First-principles data

Ga<sub>4</sub>Pt<sub>3</sub>MnCa<sub>2</sub> [P-4m2] / r2SCAN / maximum spin moment within an atomic sphere 3.82 Bohr magnetons
FeNa<sub>3</sub>Se<sub>3</sub> [P2<sub>1</sub>/c] / r2SCAN / maximum spin moment within an atomic sphere 3.49 Bohr magnetons / energy of the most stable non-altermagnetic spin configuration with respect to the most stable altermagnetic one -168 meV per magnetic atom
BaLaMn2O5 [P4/mmm] / r2SCAN+U / maximum spin moment within an atomic sphere 3.68 Bohr magnetons
Rb2RuO4 [Pnma] / r2SCAN / maximum spin moment within an atomic sphere 0.79 Bohr magnetons / energy of the most stable non-altermagnetic spin configuration with respect to the most stable altermagnetic one -1.9 meV per magnetic atom
Ir<sub>4</sub>Rh<sub>2</sub>Fe<sub>3</sub> [C2/m] / r2SCAN / maximum spin moment within an atomic sphere 3.18 Bohr magnetons
Zn<sub>2</sub>Pu [Fd-3m] / r2SCAN / maximum spin moment within an atomic sphere 5.19 Bohr magnetons
tetragonal MoFeO4F [No. 129] / r2SCAN+U / maximum spin moment within an atomic sphere 4.04 Bohr magnetons
TiRhIr2Al4 [R-3m] / r2SCAN / maximum spin moment within an atomic sphere 1.06 Bohr magnetons
Ga<sub>3</sub>Ir<sub>4</sub>MnCa<sub>2</sub> [P-4m2] / r2SCAN / maximum spin moment within an atomic sphere 3.65 Bohr magnetons
MnVO4 [Cmcm] / r2SCAN+U / maximum spin moment within an atomic sphere 3.28 Bohr magnetons / energy of the most stable non-altermagnetic spin configuration with respect to the most stable altermagnetic one -27 meV per magnetic atom
FeVNb<sub>2</sub> [P4/mmm] / r2SCAN / maximum spin moment within an atomic sphere 1.63 Bohr magnetons
WCoCa<sub>2</sub>O<sub>6</sub> [C2/m] / r2SCAN+U / maximum spin moment within an atomic sphere 2.61 Bohr magnetons
InPdEu [P-62m] / r2SCAN / maximum spin moment within an atomic sphere 6.78 Bohr magnetons
Pu<sub>2</sub>AgLi<sub>3</sub>Se<sub>6</sub> [C2/m] / r2SCAN / maximum spin moment within an atomic sphere 4.27 Bohr magnetons
MnMg<sub>6</sub>S<sub>8</sub> [Fm-3m] / r2SCAN / maximum spin moment within an atomic sphere 3.12 Bohr magnetons
Rh<sub>4</sub>RuCo [Pmmm] / r2SCAN / maximum spin moment within an atomic sphere 2.16 Bohr magnetons